First-principles data

We ran r2SCAN with a full core hole on an O atom (of a hydroxyl; neighbours Zn at 2.03 Å (which has 4 O), Ga at 2.09 Å (5 O), Zn at 2.09 Å (4 O); H at 0.973 Å; 0.97 Å from the defect) at interstitial H (charge +1; as a hydroxyl; nearest metals Ga at 2.3 Å, Zn at 2.5 Å, Zn at 2.5 Å, Ga at 2.9 Å and Ga at 3.1 Å) in amorphous Ga-Zn-O with Ga:Zn = 2:1 (1 eV broadening, energy scale calibrated to ZnO's measured peak) (remark: such values missed their lab check; a learned potential made the glass) and found that its rising-edge energy at 0.25 Mb in the O K-edge absorption spectrum is 533.84 eV, its centroid energy of the O K-edge absorption spectrum between 528 and 548 eV is 539.45 eV, its X-ray absorption peak energy Ep (O K edge, 1st of 3 peaks) is 536.3 eV, its absorption peak position E_peak at the O K edge (peak 2 of 3) is 539.7 eV and its oxygen K-edge NEXAFS peak position (3rd peak out of 3) is 545.4 eV. We ran HSE06 on Li(Zn)-Na(Zn) in zinc(II) oxide (in its lowest form at each charge) (remark: not checked against measurements) and found that its change in defect formation energy at -1.5% volumetric strain under hydrostatic deformation, charge state -1, Fermi level at the VBM is 40 meV, its change in defect formation energy at +1.5% volumetric strain under hydrostatic deformation, charge state -1, Fermi level at the VBM is -53 meV, its change in defect formation energy at -2% biaxial strain in the (001) plane for charge state -1, with the Fermi level at the VBM is 7 meV, its change in defect formation energy at +2% biaxial strain in the (001) plane for charge state -1, with the Fermi level at the VBM is -85 meV, its strain-induced shift in formation energy for the lowest-energy defect orientation, uniaxial stress along [100], -1% strain, q = -1, EF = E_VBM is -24 meV and its strain-induced shift in formation energy for the lowest-energy defect orientation, uniaxial stress along [100], +1% strain, q = -1, EF = E_VBM is -31 meV. When the reaction CH3CH2I* → C2H5* + I* on Ir(111) precovered with 1.9 (MeCp) per nm² (1.61 nm² cell) is calculated with RPBE//rev-vdW-DF2 (remark: not checked against measurements), the energy of reaction with all species adsorbed separately is -0.94 eV. We ran r²SCAN on a Ga atom (bonded to 4 O; 3.70 Å from the defect) at an O vacancy (charge +2; the missing O was bonded to 1 Ga and 3 Zn; nearest metals Ga at 2.2 Å, Zn at 2.7 Å, Zn at 2.8 Å, Zn at 2.8 Å and Zn at 3.1 Å) in amorphous Ga-Zn-O with Ga:Zn = 1:1 (remark: not checked against measurements; a learned potential made the glass; includes a lasting rearrangement of the glass; without the cell's charged background, about 0.2 eV higher per unit of positive charge; with the core hole its sign may differ) and found that its ΔEB(Ga 1s, initial state) with respect to the pristine-film Ga average is 0.09 eV and its initial-state ΔBE(Ga 1s) vs. the same atom without the defect is -0.33 eV. We ran rev-vdW-DF2 on HF adsorbed on Ru(0001) precovered with 11.8 F per nm² (1.02 nm² cell) (remark: an adsorbed state may be short-lived) and found that its net Bader charge of the adsorbate is 0.07 e, its ΔWF on adsorption is 0.12 eV and its ω_max of the adsorbate (harmonic) is 1724 cm⁻¹. When the point defect Ti(Ga) in gallium(III) arsenide (charge 0, spin 1/2, about D2d symmetry, nucleus: Ti with 4 As at 2.51 to 2.52 Å, part of the defect and with the most spin) is calculated with DD-PBE0 on HSE06 geometries (remark: not checked against measurements), the ⁴⁷Ti quadrupolar coupling constant is 33.7 MHz. We ran LAK on r2SCAN geometries on a Ga atom (bonded to 4 O; to 5 O without the defect; 3.39 Å from the defect) at an O vacancy holding one H (charge -1; as H on metal; the missing O was bonded to 1 In and 2 Ga; nearest metals In at 1.5 Å, Ga at 2.1 Å, Ga at 2.1 Å, In at 3.2 Å and Ga at 3.4 Å) in amorphous In-Ga oxide (In:Ga = 2:1) (remark: such values missed their lab check; a learned potential made the glass; the structure isn't a minimum in HSE06; it may ionize in a larger cell; metals trap two of the electrons, and in HSE06 such forms are almost never as stable as charge +1) and found that its ⁷¹Ga NMR quadrupolar coupling parameter C_Q is -17.7 MHz. When an In atom (bonded to 5 O; 3.93 Å from the defect) at interstitial H (charge -1; as H on metal; nearest metals Zn at 1.7 Å, In at 1.9 Å, Zn at 2.2 Å, Zn at 3.3 Å and Zn at 3.3 Å) in amorphous InGaZnO_x (In/Ga/Zn molar ratio 5/1/6) is calculated with HSE06 on r2SCAN geometries (remark: such values missed their lab check, which had only other elements; a learned potential made the glass; usually not the lowest form at this charge), the ¹¹⁵In nuclear quadrupole coupling constant (C_Q) is 218 MHz.